First-principles data

Within hybrid DFT (HSE06), rhombohedral Al$_6$WO$_{12}$ (#148) is found to have an enthalpy of formation of -2.90 eV atom⁻¹. Within r²SCAN+U+rVV10, Cs2NaMoCl6 double perovskite (Fm-3m) is found to have a volume of 27.9 Å³ per atom. CuGe2O5 (P2/m) was studied in DFT (r2SCAN), where its enthalpy of formation equals -1.53 eV atom⁻¹. monoclinic YBe[BO$_3$(OH)](OH) (#4) was studied in hybrid DFT (HSE06), where its computed min. direct gap equals 6.84 eV. Within HSEsol, MgCd2ZnTe4 (I-4) is found to have a net spin moment of 0.00 μB/atom. Within a study of an altermagnet's splitting in HSE06 (with r²SCAN+U's k-mesh correction), monoclinic MnFeF$_6$ (#15) (remark: from a coarse k-mesh) is found to have a HSE06 mean altermagnetic band splitting of 0.073 eV. Within DFT (r2SCAN), RaSnWO6 (P21/c) is found to have a computed min. direct gap of 3.69 eV. monoclinic CsFeMoO$_5$ (#4) was studied in DFT (r2SCAN), where its maximum on-site magnetic moment equals 3.48 μB, its magnetisation μ$_{0M}$ equals 0.00 T and its energy gain of the FM state over the most stable alternative spin configuration equals -340.4 meV per magnetic atom.